Computed values

crystal  space group  functional  result
TaWZr2C4  P2/m, monoclinic  PET-OMat-S (machine-learned potential)  lowest Γ-point phonon frequency excluding acoustic modes (imaginary reported as negative) 87.91 cm^-1
SrZn3  R-3m, rhombohedral  r²SCAN  intrinsic resistivity at 300 K 17.2 micro-ohm cm